formula; case; theory; remark; result
amorphous InGaZnO4 of low density (4.75 g/cm³); O atom (bonded to 2 In and 1 Ga at 1.85 to 2.16 Å), defect-free, quenched sample 4; HSE06 on r2SCAN geometries; "such values missed their lab check; a learned potential made the glass"; NQCC C_Q for ¹⁷O 5.01 MHz
Si52N56H16 model of Si-rich a-SiN:H with 13% hydrogen content; reaction Si-N + NH3 → Si-NH2 + H-N of one molecule with one Si-N bond, at one 1.75 Å bond picked for a low transition state, with the attacked Si bonded to 3 N and 1 Si, and the leaving N to 1 H and 2 Si at angles of 109° and 123° to the bond; r2SCAN+rVV10; "not checked against measurements; the glass is a bond-switching model"; initial-state energy (molecule next to the bond) referenced to the free gas and the bare glass -0.96 eV